Relaxed structures from a DFT study of an O vacancy holding one H in amorphous In-Mg oxide (In:Mg = 5:1)

They can include metastable forms and reference structures, such as a clean host or a free molecule. Learned potentials proposed many of the starting structures, and made any amorphous part.

A periodic cell (HIn50Mg10O84, charge +1), relaxed in r2SCAN:
145
Lattice="12.3427 0 0 0 12.3427 0 0 0 12.3427" pbc="T T T"
O 10.74 2.602 0.012
O 12.276 9.505 0.106
In 1.748 10.58 0.088
In 5.192 3.168 0.196
Mg 1.905 1.566 0.32
O 8.352 3.975 0.289
O 1.711 6.253 0.349
In 5.156 12.33 0.338
Mg 11.285 0.719 0.537
O 3.846 1.536 0.733
In 5.161 8.857 0.841
O 3.596 4.318 0.902
O 7.122 7.604 0.894
In 8.319 11.042 0.949
O 0.821 12.318 0.918
O 9.227 0.527 1.016
O 9.34 9.267 1.048
O 6.281 10.75 0.976
In 10.292 4.388 1.128
Mg 1.593 4.363 1.322
In 7.156 5.574 1.329
O 2.733 9.329 1.5
O 12.257 7.447 1.948
O 4.49 6.972 2.017
O 6.1 3.992 2.124
O 9.235 5.982 2.086
In 2.175 7.391 2.106
In 11.37 9.367 2.052
O 1.768 2.545 2.348
Mg 8.508 7.922 2.339
O 5.595 0.807 2.608
O 11.739 4.492 2.638
O 11.508 1.44 2.709
In 4.269 4.899 2.887
O 10.782 11.188 2.907
In 3.557 1.535 2.978
O 2.179 5.431 2.988
O 4.997 9.706 3.095
In 0.462 12.135 3.124
In 9.59 0.653 3.173
O 8.114 11.129 3.203
O 2.597 12.092 3.262
O 8.748 2.531 3.363
In 11.075 6.398 3.37
O 0.67 9.954 3.484
In 2.902 10.087 3.521
O 10.079 8.344 3.553
In 6.595 2.562 3.733
O 7.099 7.329 3.656
In 6.126 11.45 3.717
In 0.282 2.892 3.843
In 5.041 7.782 4
O 4.443 3.113 4.086
O 2.695 8.039 4.169
In 9.569 10.199 4.497
O 4.446 5.872 4.779
O 0.162 6.89 4.916
In 9.435 3.635 5.024
O 7.348 4.134 5.019
In 2.157 6.017 4.988
O 6.745 0.865 5.101
O 0.45 0.602 5.173
O 9.959 5.741 5.185
O 9.62 -0.001 5.272
In 8.131 6.776 5.299
O 1.637 3.865 5.38
In 0.568 9.044 5.375
O 11.382 3.134 5.596
O 5.357 10.828 5.639
O 3.614 1.169 5.686
O 2.269 10.325 5.78
O 8.463 8.936 5.875
In 3.512 3.213 6.13
O 11.051 10.074 6.064
O 5.151 8.267 6.169
In 2.048 0.057 6.474
In 11.314 12.186 6.566
In 5.249 0.286 6.696
In 8.199 0.744 6.674
In 11.464 6.427 6.68
In 6.715 9.655 6.84
O 2.783 6.177 6.945
In 4.894 6.292 6.87
O 8.84 2.847 6.957
O 7.15 6.091 6.961
In 6.929 3.858 7.053
In 3.697 9.624 7.106
In 0.433 3.326 7.197
O 0.358 8.16 7.272
O 4.865 4.215 7.358
O 6.355 1.773 7.641
In 9.851 9.173 7.702
O 7.198 11.553 7.743
O 2.288 2.703 7.9
O 9.941 7.072 7.923
O 3.606 11.787 7.888
O 0.561 12.027 7.882
O 0.097 5.215 8.048
O 9.882 0.475 8.061
Mg 7.449 7.068 8.635
O 7.907 8.998 8.555
O 5.253 9.789 8.553
In 1.806 6.457 8.716
O 2.781 8.497 8.722
In 9.818 2.525 8.764
O 5.47 6.617 8.953
In 0.669 9.324 9.005
O 11.928 2.435 9.083
O 11.015 10.078 9.139
O 6.922 3.89 9.203
Mg 5.048 4.694 9.461
In 6.4 1.811 9.716
Mg 0.399 0.168 9.815
O 9.907 4.341 9.804
In 6.891 10.637 9.754
In 10.513 6.463 9.876
In 4.675 8.296 9.882
In 2.578 2.976 9.979
O 3.072 5.167 9.95
O 0.345 7.346 9.98
In 3.426 11.8 9.96
Mg 9.618 12.18 9.952
O 8.506 1.591 10.269
O 8.323 6.638 10.307
O 1.495 10.748 10.26
O 4.658 2.876 10.392
O 5.653 12.316 10.439
O 2.117 1.011 10.564
In 7.929 4.705 10.752
In 11.801 3.619 10.866
O 6.354 9.053 11.05
O 8.674 10.743 11.009
Mg 10.821 10.09 11.142
O 11.206 12.18 11.06
O 10.369 8.1 11.184
In 8.298 8.354 11.592
O 5.9 5.081 11.734
O 3.93 7.913 11.723
O 1.321 3.322 11.763
O 11.269 5.457 11.816
In 3.656 5.909 11.921
O 3.74 11.005 11.869
In 12.313 7.32 12.114
Mg 8.803 2.045 12.211
H 6.529 1.825 12.279

A periodic cell (HIn50Mg10O84, charge +1), relaxed in HSE06:
145
Lattice="12.3427 0 0 0 12.3427 0 0 0 12.3427" pbc="T T T"
O 10.761 2.607 0.023
O 12.257 9.502 0.103
In 1.722 10.583 0.084
In 5.195 3.167 0.193
Mg 1.903 1.562 0.304
O 8.383 3.98 0.27
O 1.72 6.267 0.348
In 5.133 12.304 0.331
Mg 11.287 0.711 0.538
O 3.851 1.531 0.728
O 3.623 4.337 0.897
O 7.133 7.57 0.895
In 5.223 8.803 0.853
O 6.277 10.73 0.936
O 0.82 12.319 0.921
O 9.227 0.523 1.019
O 9.315 9.268 1.044
In 8.31 11.045 0.956
In 10.311 4.412 1.108
Mg 1.632 4.366 1.311
In 7.181 5.537 1.309
O 2.683 9.336 1.494
O 12.245 7.449 1.938
O 4.498 7 2.037
In 11.363 9.365 2.048
O 6.105 3.995 2.137
O 9.232 5.976 2.078
In 2.184 7.396 2.099
O 1.764 2.559 2.339
Mg 8.502 7.911 2.344
O 5.579 0.791 2.623
O 11.71 4.506 2.649
O 11.513 1.434 2.732
In 4.286 4.908 2.892
O 10.774 11.18 2.902
In 3.549 1.536 2.951
O 2.199 5.443 2.98
O 4.985 9.725 3.102
In 0.455 12.133 3.139
In 9.597 0.649 3.18
O 8.104 11.136 3.206
O 2.587 12.103 3.284
O 8.736 2.5 3.41
In 11.07 6.41 3.372
O 10.076 8.352 3.543
O 0.658 9.963 3.496
In 2.889 10.091 3.493
O 7.106 7.375 3.693
In 6.125 11.457 3.743
In 6.584 2.55 3.75
In 0.272 2.919 3.822
In 5.043 7.804 4.007
O 4.424 3.101 4.072
O 2.693 8.049 4.15
In 9.568 10.202 4.495
O 4.452 5.891 4.765
O 0.162 6.904 4.909
In 9.425 3.638 5.039
O 7.338 4.098 5.039
In 2.163 6.032 4.976
O 6.731 0.866 5.124
O 0.438 0.552 5.183
O 9.949 5.754 5.186
In 8.142 6.814 5.32
O 9.611 12.327 5.282
O 1.637 3.877 5.366
In 0.572 9.059 5.379
O 11.384 3.149 5.58
O 5.381 10.836 5.658
O 3.602 1.175 5.752
O 2.284 10.306 5.794
O 8.467 8.957 5.883
In 3.494 3.213 6.128
O 11.045 10.069 6.069
O 5.151 8.273 6.179
In 2.042 0.024 6.465
In 11.304 12.177 6.574
In 5.243 0.283 6.713
In 8.194 0.735 6.682
In 11.477 6.453 6.67
O 2.796 6.197 6.925
In 4.903 6.291 6.853
In 6.717 9.661 6.851
O 8.835 2.838 6.965
O 7.156 6.091 6.956
In 6.923 3.844 7.059
In 3.699 9.609 7.127
In 0.425 3.349 7.183
O 4.865 4.216 7.329
O 0.384 8.171 7.263
O 6.35 1.758 7.663
In 9.849 9.177 7.708
O 7.207 11.546 7.761
O 2.273 2.776 7.909
O 9.976 7.087 7.925
O 3.602 11.761 7.898
O 0.555 12.081 7.877
O 0.117 5.239 8.006
O 9.877 0.481 8.069
O 7.911 8.991 8.542
Mg 7.431 7.07 8.637
O 5.26 9.774 8.564
In 1.82 6.447 8.697
O 2.795 8.479 8.739
In 9.809 2.532 8.765
O 5.464 6.606 8.942
In 0.669 9.278 9.027
O 11.903 2.492 9.065
O 11.035 10.048 9.135
O 6.91 3.883 9.201
Mg 5.035 4.681 9.429
In 6.394 1.806 9.728
Mg 0.398 0.126 9.813
O 9.898 4.348 9.809
In 6.896 10.631 9.759
O 3.076 5.175 9.948
In 10.503 6.46 9.874
In 4.694 8.281 9.882
In 2.578 2.971 9.972
O 0.355 7.321 9.981
In 3.404 11.799 9.955
Mg 9.607 12.204 9.966
O 8.504 1.61 10.276
O 8.321 6.633 10.3
O 1.484 10.726 10.251
O 4.65 2.879 10.389
O 5.655 12.312 10.45
O 2.104 1.008 10.544
In 7.922 4.702 10.738
In 11.803 3.611 10.866
O 6.388 9.03 11.033
O 8.673 10.756 11.001
Mg 10.807 10.086 11.128
O 11.203 12.181 11.056
O 10.366 8.086 11.184
In 8.307 8.338 11.598
O 1.332 3.323 11.741
O 3.995 7.889 11.734
O 5.93 5.06 11.75
O 11.287 5.451 11.805
In 3.646 5.903 11.9
O 3.696 11.036 11.858
In 12.313 7.317 12.112
Mg 8.829 2.052 12.213
H 6.524 1.838 12.272

A periodic cell (HIn50Mg10O84, charge +1), relaxed in r2SCAN:
145
Lattice="12.3427 0 0 0 12.3427 0 0 0 12.3427" pbc="T T T"
In 1.755 10.552 0.036
O 10.745 2.607 0.068
O 12.294 9.47 0.089
In 5.318 3.051 0.218
Mg 1.931 1.512 0.34
O 8.328 3.945 0.341
O 1.76 6.202 0.335
Mg 11.288 0.718 0.561
In 5.151 8.899 0.835
O 3.854 1.365 0.869
O 3.671 4.199 0.891
O 7.092 7.685 0.909
In 8.264 11.074 0.9
O 0.839 12.271 0.914
O 9.205 0.541 1.034
O 9.328 9.319 1.028
O 6.195 10.907 1.04
In 10.242 4.373 1.209
Mg 1.701 4.302 1.262
In 7.108 5.642 1.396
O 2.753 9.319 1.466
H 5.981 0.987 1.873
O 12.265 7.412 1.949
O 4.501 6.876 1.982
In 11.369 9.356 2.026
O 9.205 6.036 2.073
In 2.185 7.354 2.078
O 6.142 4.011 2.215
Mg 8.505 7.965 2.338
O 1.75 2.532 2.365
O 11.519 1.412 2.682
O 5.721 0.924 2.806
O 11.469 4.406 2.909
In 4.254 4.847 2.886
O 10.788 11.175 2.908
In 3.51 1.537 3.047
O 2.152 5.378 2.967
O 5.008 9.641 3.051
In 0.47 12.091 3.092
In 9.598 0.657 3.174
O 8.122 11.108 3.184
O 2.628 12.059 3.327
O 8.77 2.538 3.446
In 11.055 6.423 3.404
O 10.096 8.365 3.531
O 0.677 9.913 3.453
In 2.901 10.04 3.5
O 7.092 7.274 3.628
In 6.152 11.349 3.687
In 6.655 2.704 3.881
In 0.276 2.833 3.887
In 5.028 7.715 3.964
O 4.452 3.097 4.121
O 2.738 7.987 4.105
In 9.575 10.203 4.501
O 4.431 5.823 4.789
O 0.174 6.899 4.929
In 9.551 3.655 5.043
In 2.151 5.989 4.978
O 0.463 0.574 5.094
O 6.756 0.925 5.138
O 7.459 4.288 5.075
O 9.988 5.761 5.245
O 9.613 0.009 5.262
In 8.083 6.657 5.281
O 1.639 3.85 5.404
In 0.511 9.046 5.366
O 5.37 10.833 5.571
O 3.626 1.17 5.678
O 11.411 2.973 5.698
O 2.248 10.256 5.748
O 8.47 8.9 5.843
O 5.132 8.257 6.111
O 11.05 10.115 6.066
In 3.52 3.207 6.163
In 2.055 0.004 6.37
In 11.312 12.253 6.536
In 5.282 0.277 6.684
In 8.21 0.778 6.68
In 11.484 6.428 6.72
In 6.711 9.619 6.774
O 2.767 6.249 6.942
In 4.878 6.305 6.88
O 8.861 2.889 6.976
O 7.115 6.132 7.003
In 6.967 3.9 7.103
In 3.663 9.547 7.086
In 0.46 3.288 7.257
O 0.308 8.184 7.274
O 4.883 4.229 7.359
O 6.369 1.797 7.655
In 9.848 9.161 7.682
O 7.185 11.534 7.66
O 3.591 11.711 7.774
O 0.572 12.213 7.833
O 2.329 2.738 7.946
O 9.951 7.068 7.957
O 9.88 0.498 8.064
O 0.125 5.195 8.06
O 7.903 9 8.531
O 5.256 9.726 8.483
Mg 7.403 7.088 8.674
In 9.827 2.546 8.789
In 1.83 6.42 8.758
O 2.745 8.507 8.757
O 5.424 6.637 8.979
In 0.616 9.267 9.036
O 10.985 10.09 9.137
O 11.935 2.43 9.162
O 6.922 3.945 9.234
Mg 5.024 4.7 9.444
In 6.404 1.857 9.729
In 6.894 10.625 9.659
Mg 0.35 0.233 9.795
In 3.306 11.754 9.805
O 9.901 4.351 9.858
In 10.479 6.462 9.909
In 4.643 8.333 9.909
Mg 9.614 12.181 9.948
In 2.585 2.977 10.026
O 3.079 5.163 9.99
O 0.331 7.304 9.995
O 1.396 10.771 10.211
O 5.588 12.293 10.194
O 8.511 1.596 10.28
O 8.29 6.654 10.338
O 4.654 2.898 10.405
O 2.13 0.988 10.576
In 7.908 4.722 10.823
In 11.796 3.626 10.931
O 8.639 10.762 10.99
O 6.335 9.131 11.059
Mg 10.817 10.091 11.149
O 11.186 12.189 11.078
O 10.361 8.101 11.202
In 8.282 8.383 11.595
O 3.953 7.886 11.749
O 3.729 10.875 11.664
O 1.327 3.274 11.802
O 5.923 5.098 11.822
O 11.261 5.438 11.901
In 3.767 5.871 11.978
In 12.332 7.276 12.128
Mg 8.83 2.052 12.208
In 5.108 12.296 12.292

A periodic cell (HIn50Mg10O84, charge +1), relaxed in HSE06:
145
Lattice="12.3427 0 0 0 12.3427 0 0 0 12.3427" pbc="T T T"
In 1.729 10.562 0.044
O 10.755 2.612 0.063
O 12.274 9.473 0.089
In 5.325 3.036 0.199
Mg 1.911 1.514 0.319
O 8.367 3.977 0.317
O 1.775 6.219 0.333
Mg 11.279 0.715 0.564
O 3.829 1.342 0.852
O 3.699 4.212 0.89
O 7.109 7.639 0.914
In 5.195 8.849 0.854
In 8.262 11.077 0.909
O 0.826 12.277 0.928
O 9.2 0.542 1.048
O 9.303 9.317 1.032
O 6.202 10.866 0.979
In 10.28 4.417 1.157
Mg 1.718 4.319 1.259
In 7.15 5.593 1.36
O 2.723 9.334 1.464
H 5.995 0.976 1.893
O 12.266 7.429 1.933
O 4.505 6.932 2.011
In 11.364 9.362 2.024
O 9.217 6.027 2.071
In 2.207 7.366 2.07
O 6.159 4.031 2.245
O 1.736 2.552 2.346
Mg 8.501 7.949 2.348
O 11.515 1.417 2.718
O 5.705 0.903 2.812
O 11.55 4.463 2.805
In 4.282 4.867 2.884
O 10.78 11.174 2.908
In 3.491 1.546 2.992
O 2.192 5.4 2.959
O 5 9.685 3.071
In 0.455 12.104 3.124
In 9.601 0.654 3.194
O 8.111 11.12 3.196
In 11.064 6.433 3.389
O 2.608 12.087 3.365
O 8.753 2.507 3.505
O 10.099 8.37 3.521
O 0.669 9.934 3.465
In 2.89 10.06 3.479
O 7.104 7.341 3.683
In 6.162 11.367 3.747
In 0.263 2.896 3.843
In 6.636 2.691 3.897
In 5.033 7.751 3.977
O 4.426 3.078 4.096
O 2.731 8.01 4.097
In 9.577 10.197 4.499
O 4.443 5.848 4.772
O 0.177 6.907 4.915
In 2.167 6.008 4.964
O 0.435 0.526 5.14
In 9.512 3.657 5.077
O 7.433 4.252 5.104
O 6.741 0.919 5.163
O 9.977 5.768 5.225
In 8.097 6.7 5.31
O 9.609 12.326 5.285
O 1.646 3.866 5.378
In 0.535 9.052 5.363
O 11.418 3.058 5.644
O 5.393 10.839 5.613
O 3.622 1.169 5.761
O 2.271 10.249 5.759
O 8.472 8.922 5.859
O 5.133 8.261 6.127
O 11.047 10.082 6.068
In 3.499 3.202 6.151
In 2.049 12.325 6.38
In 11.305 12.199 6.568
In 5.275 0.273 6.723
In 8.206 0.756 6.694
In 11.499 6.45 6.697
In 6.712 9.621 6.799
O 2.783 6.253 6.924
In 4.888 6.297 6.86
O 8.856 2.869 6.99
O 7.125 6.127 7.006
In 6.956 3.878 7.115
In 3.668 9.539 7.106
In 0.446 3.321 7.222
O 4.878 4.221 7.323
O 0.356 8.181 7.258
O 6.376 1.775 7.686
In 9.836 9.156 7.687
O 7.195 11.524 7.689
O 3.585 11.688 7.801
O 0.573 12.177 7.845
O 2.296 2.788 7.938
O 9.992 7.077 7.949
O 0.141 5.22 8.015
O 9.877 0.493 8.079
O 7.902 8.986 8.527
O 5.261 9.709 8.5
In 1.836 6.422 8.731
Mg 7.373 7.087 8.685
In 9.817 2.544 8.796
O 2.759 8.492 8.766
O 5.409 6.62 8.966
In 0.617 9.243 9.033
O 11.912 2.474 9.125
O 10.997 10.055 9.126
O 6.901 3.933 9.231
Mg 4.999 4.678 9.405
In 6.896 10.61 9.676
Mg 0.34 0.183 9.794
In 6.393 1.845 9.754
In 3.274 11.747 9.813
O 9.892 4.356 9.852
In 10.473 6.463 9.902
In 4.654 8.312 9.91
In 2.571 2.967 10.004
O 3.071 5.169 9.977
O 0.34 7.296 9.989
Mg 9.591 12.209 9.975
O 1.381 10.741 10.217
O 5.598 12.279 10.219
O 8.509 1.619 10.293
O 8.292 6.645 10.329
O 4.628 2.894 10.379
O 2.101 0.985 10.552
In 7.899 4.715 10.795
In 11.796 3.612 10.915
O 6.366 9.086 11.041
O 8.635 10.773 10.989
Mg 10.807 10.085 11.129
O 11.178 12.186 11.077
O 10.355 8.089 11.202
In 8.29 8.361 11.608
O 3.688 10.9 11.66
O 1.332 3.282 11.773
O 5.938 5.079 11.827
O 4.008 7.859 11.759
O 11.29 5.442 11.859
In 3.76 5.851 11.946
In 0.001 7.282 12.119
Mg 8.83 2.064 12.225
In 5.091 12.275 12.299

A periodic cell (HIn50Mg10O84, charge +1), relaxed in r2SCAN:
145
Lattice="12.3427 0 0 0 12.3427 0 0 0 12.3427" pbc="T T T"
O 10.783 2.59 0.057
O 12.321 9.485 0.119
In 1.787 10.574 0.115
In 5.258 0.14 0.237
In 5.201 3.116 0.178
Mg 1.891 1.553 0.332
O 8.318 3.662 0.341
O 1.708 6.239 0.344
Mg 11.335 0.688 0.594
In 5.061 9.159 0.693
O 3.791 1.503 0.781
O 3.607 4.283 0.887
O 7.111 7.921 0.893
O 9.299 0.478 1.048
H 7.617 3.701 1.045
O 9.474 9.331 0.99
O 6.296 10.896 1
In 8.333 11.027 0.966
O 0.848 12.289 0.956
In 10.263 4.363 1.173
Mg 1.591 4.345 1.302
In 6.634 6.028 1.542
O 2.774 9.285 1.497
O 12.263 7.441 1.946
O 9.261 6.003 2.017
O 4.642 6.759 2.013
O 6.242 4.002 2.075
In 2.113 7.376 2.099
In 11.413 9.385 2.071
Mg 8.609 7.941 2.246
O 1.791 2.555 2.376
O 5.638 0.864 2.63
O 11.547 1.423 2.741
O 11.736 4.483 2.656
In 4.193 4.785 2.909
In 3.575 1.49 2.975
O 2.146 5.424 2.979
O 5.009 9.683 3.037
O 10.823 11.178 2.986
In 9.621 0.64 3.2
O 8.124 11.1 3.207
In 0.484 12.119 3.183
O 2.607 12.063 3.307
O 8.789 2.529 3.373
In 11.062 6.396 3.358
O 7.09 7.198 3.519
O 10.095 8.351 3.531
O 0.705 9.912 3.497
In 2.927 10.061 3.543
In 6.629 2.57 3.735
In 6.128 11.455 3.67
In 0.301 2.912 3.843
In 5.023 7.753 3.949
O 4.464 3.073 4.095
O 2.765 7.991 4.093
In 9.543 10.17 4.514
O 4.432 5.832 4.769
O 0.16 6.907 4.927
In 9.463 3.615 5.043
O 7.381 4.159 5.032
In 2.153 6.017 4.992
O 6.767 0.889 5.117
O 0.467 0.552 5.24
O 9.964 5.728 5.177
In 8.074 6.654 5.22
O 9.626 12.326 5.279
O 1.652 3.88 5.394
In 0.516 9.052 5.407
O 11.405 3.111 5.599
O 5.366 10.826 5.589
O 3.619 1.135 5.711
O 8.436 8.829 5.822
O 2.26 10.274 5.776
In 3.505 3.168 6.135
O 5.152 8.247 6.09
O 11.004 10.048 6.094
In 2.062 0.015 6.528
In 11.322 12.154 6.586
In 5.28 0.263 6.698
In 8.217 0.753 6.675
In 11.435 6.42 6.686
In 4.882 6.29 6.837
In 6.724 9.613 6.775
O 7.122 6.079 6.938
O 2.767 6.263 6.945
O 8.855 2.865 6.986
In 6.932 3.847 7.075
In 3.696 9.588 7.089
In 0.424 3.33 7.207
O 4.85 4.207 7.333
O 0.277 8.184 7.309
O 6.372 1.768 7.673
In 9.854 9.12 7.727
O 7.216 11.517 7.678
O 2.263 2.658 7.901
O 3.624 11.742 7.895
O 0.568 11.886 7.933
O 9.915 0.475 8.037
O 9.908 7.017 7.961
O 0.08 5.218 8.053
O 7.91 8.975 8.541
O 5.283 9.717 8.466
Mg 7.454 7.034 8.612
In 1.773 6.497 8.722
O 2.751 8.534 8.732
In 9.792 2.507 8.811
O 5.452 6.604 8.931
In 0.631 9.382 9.021
O 11.91 2.459 9.098
O 6.896 3.937 9.242
O 10.937 10.123 9.195
Mg 4.97 4.686 9.36
In 6.878 10.66 9.673
In 6.394 1.853 9.758
Mg 0.416 0.135 9.861
O 9.798 4.287 9.949
O 3.034 5.19 9.937
In 10.455 6.41 9.918
In 4.656 8.282 9.854
Mg 9.706 12.015 9.85
In 2.541 2.968 9.981
O 0.32 7.375 9.986
In 3.44 11.777 9.98
O 8.514 1.463 10.22
O 8.265 6.64 10.337
O 1.527 10.739 10.313
O 5.605 12.31 10.332
O 4.608 2.941 10.368
O 2.126 0.989 10.585
In 11.794 3.615 10.893
In 7.797 4.747 10.884
O 6.28 9.142 11.002
O 8.648 10.693 10.993
O 11.2 12.175 11.095
O 10.344 8.072 11.182
Mg 10.793 10.05 11.249
In 8.26 8.428 11.515
O 3.944 7.903 11.723
O 1.317 3.307 11.774
O 11.258 5.438 11.843
O 5.918 5.179 11.879
In 3.645 5.897 11.912
O 3.83 10.977 11.934
Mg 8.961 1.855 12.088
In 12.296 7.311 12.106

A periodic cell (HIn50Mg10O84, charge +1), relaxed in HSE06:
145
Lattice="12.3427 0 0 0 12.3427 0 0 0 12.3427" pbc="T T T"
O 10.774 2.603 0.066
O 12.317 9.481 0.114
In 1.776 10.581 0.112
In 5.277 0.166 0.204
In 5.224 3.1 0.172
Mg 1.887 1.545 0.324
O 1.72 6.242 0.345
O 8.335 3.733 0.351
Mg 11.325 0.689 0.595
In 5.035 9.213 0.66
O 3.779 1.475 0.779
O 3.63 4.276 0.881
O 7.136 7.891 0.883
O 9.461 9.342 0.987
O 6.302 10.912 0.952
In 8.332 11.033 0.996
O 0.844 12.284 0.96
O 9.292 0.483 1.057
H 7.636 3.761 1.051
In 10.3 4.402 1.154
Mg 1.614 4.341 1.302
In 6.558 6.044 1.516
O 2.767 9.292 1.48
O 12.283 7.457 1.939
O 9.362 6.026 2.037
O 4.616 6.759 2.027
O 6.235 4.033 2.099
In 2.132 7.373 2.09
In 11.409 9.386 2.065
Mg 8.623 7.909 2.236
O 1.785 2.558 2.37
O 11.763 4.496 2.638
O 5.629 0.861 2.665
O 11.552 1.418 2.76
In 3.567 1.481 2.937
In 4.193 4.772 2.917
O 2.16 5.428 2.977
O 5.002 9.704 3.031
O 10.816 11.174 2.981
In 9.633 0.64 3.217
O 8.113 11.114 3.219
In 0.477 12.118 3.198
O 2.598 12.07 3.345
O 8.774 2.498 3.424
In 11.086 6.407 3.355
O 7.089 7.183 3.514
O 10.103 8.367 3.522
O 0.7 9.92 3.506
In 2.918 10.063 3.525
In 6.126 11.47 3.704
In 6.614 2.56 3.753
In 0.296 2.938 3.821
In 5.026 7.765 3.935
O 4.434 3.049 4.089
O 2.776 7.998 4.063
In 9.542 10.171 4.511
O 4.433 5.843 4.752
O 0.167 6.924 4.924
In 2.163 6.029 4.982
In 9.45 3.619 5.062
O 7.369 4.116 5.056
O 6.753 0.892 5.153
O 9.961 5.738 5.179
In 8.086 6.687 5.217
O 0.45 0.488 5.252
O 9.621 12.312 5.297
O 1.651 3.887 5.382
In 0.511 9.07 5.411
O 11.405 3.122 5.575
O 5.381 10.833 5.601
O 3.609 1.136 5.803
O 8.422 8.837 5.8
O 2.273 10.244 5.787
In 3.482 3.165 6.139
O 5.153 8.245 6.076
O 10.988 10.043 6.107
In 2.057 12.315 6.52
In 11.307 12.148 6.611
In 5.277 0.252 6.731
In 8.21 0.742 6.688
In 11.445 6.449 6.676
In 4.899 6.283 6.809
In 6.723 9.611 6.767
O 7.134 6.077 6.919
O 2.787 6.28 6.924
O 8.851 2.856 6.998
In 6.925 3.827 7.084
In 3.697 9.558 7.104
In 0.406 3.351 7.19
O 4.851 4.203 7.302
O 0.298 8.194 7.299
O 6.376 1.751 7.708
In 9.866 9.128 7.746
O 7.206 11.506 7.681
O 2.237 2.741 7.917
O 3.617 11.693 7.905
O 0.562 11.956 7.931
O 0.104 5.243 8
O 9.944 7.034 7.969
O 9.893 0.474 8.061
O 7.923 8.973 8.513
O 5.295 9.675 8.459
Mg 7.448 7.037 8.595
In 1.792 6.466 8.703
O 2.769 8.497 8.744
In 9.763 2.523 8.825
O 5.455 6.586 8.907
O 11.862 2.535 9.073
In 0.648 9.304 9.059
O 6.885 3.932 9.244
O 10.993 10.079 9.198
Mg 4.952 4.67 9.33
In 6.879 10.646 9.659
In 6.381 1.853 9.787
In 4.678 8.249 9.85
Mg 0.423 0.063 9.868
O 3.036 5.195 9.937
In 10.435 6.41 9.926
Mg 9.676 12.075 9.903
In 2.536 2.951 9.98
O 9.772 4.307 9.96
O 0.341 7.337 9.991
In 3.437 11.766 9.979
O 8.514 1.494 10.254
O 4.588 2.941 10.349
O 8.253 6.654 10.326
O 1.539 10.701 10.308
O 5.596 12.292 10.303
O 2.118 0.967 10.569
In 11.784 3.603 10.892
In 7.774 4.765 10.873
O 6.292 9.136 10.988
O 8.648 10.69 10.971
O 11.206 12.166 11.1
O 10.343 8.058 11.191
Mg 10.789 10.044 11.232
In 8.262 8.433 11.519
O 3.996 7.875 11.725
O 1.312 3.293 11.751
O 11.283 5.436 11.821
O 5.913 5.177 11.879
In 3.638 5.879 11.898
O 3.827 10.984 11.932
Mg 8.93 1.895 12.133
In 12.305 7.307 12.106
